Computed values

- CsCl-type nickel monoaluminide: r2SCAN B0 178 GPa [experiment: bulk modulus 166 GPa]
- LiAlSe2O8 (#12): SevenNet-0 (machine-learned potential) B0 36 GPa
- Sr4ZnIn (#123): PBEsol B0 20 GPa
- InGaAlAs3 (#9): GFN1-xTB (tight binding) B0 54 GPa
- CsRbHfCl6 (#216): SG4 B0 9 GPa
- VCr (#221): LDA B0 256 GPa
- GaAl4N5 (Imm2): PBEsol B0 199 GPa
- Sc2Ni2Ge (#71): PET-OMat-S (machine-learned potential) B0 112 GPa
- K2PbHfTe4 (#10): PBEsol B0 29 GPa
- WVC (P-3m1): PET-MAD-S 1.6 (machine-learned potential) B0 268 GPa
- Mg3Al2Se6 (R3): PET-OMat-S (machine-learned potential) B0 35 GPa
- Ti3Nb3C4Si2 (#156): PET-OMAD-S (machine-learned potential) B0 194 GPa